First-principles data

WBr* + * → W* + Br* on W(110), with * a surface site; RPBE//rev-vdW-DF2 (remark: this method puts whole depositions too far uphill); energy of reaction with all species adsorbed separately 0.14 eV
CpH(ads) → Cp(ads) + H(ads) on Si-terminated NiSi2(111); RPBE//rev-vdW-DF2 (remark: not checked against measurements); energy of reaction with all species adsorbed separately 0.25 eV
reaction Ta(HN(CH3)2)(N(CH3)2)(NH2)* → Ta(N(CH3)2)(NH2)* + HN(CH3)2* on N-terminated ε-TaN(10-11); r²SCAN+rVV10//rev-vdW-DF2 (remark: this method puts whole depositions too far uphill); energy of reaction with all species adsorbed separately -0.59 eV
surface step AlBr* + H* → Al* + HBr* on the Al/Sc-terminated Al3Sc(111) surface; RPBE//rev-vdW-DF2 (remark: this method puts whole depositions too far uphill); energy of reaction with all species adsorbed separately 1.87 eV